First-principles data

| formula | space group | system | method | result |
|---|---|---|---|---|
| C15 HfV2 | Fd-3m | - | SCAN | electronic DOS in a window of about ±0.2 eV centered on the Fermi energy 2.247 states/eV per atom |
| NbTaS2Se2 | P3m1, #156 | -1.5% biaxial strain in the (0001) plane | PBE+D3(BJ) | electronic DOS in a window of about ±0.2 eV centered on the Fermi energy 0.823 states/eV per atom; elastic strain energy 7.254 meV/atom; mean biaxial stress (tension positive) -3.642 GPa |